clean (0001)-oriented α-Al2O3 surface, surface Al atom (bonded to 3 O, and to I of the adsorbate; 0.4 Å above the adsorbate-free surface's top heavy atom; one of 3 alike) beside intact adsorbed TiI4, coverage 0.73 per nm²
functional: HSE06 ΔSCF on r²SCAN+rVV10 geometries
remark: its lab check passed, but had no case like this; partly dissociated, with a bond stretched by over 18%; at best metastable, as a reacted form is lower
Al 2p3/2 core-level shift with respect to the substrate line: 0.14 eV